Simulation summary

crystal & system & method & remark & (+/−) defect level below the bottom of the conduction band [eV] \\
\hline
F_O in a-InGaZnO$_4$ & at the oxygen site whose three bonds to indium measured 2.05, 2.06 and 2.12 Å before defect formation & HSE06 (relaxed in HSE06) & a learned potential made the glass; not checked against measurements; one site in one model; includes a lasting rearrangement of the glass & -1.12 \\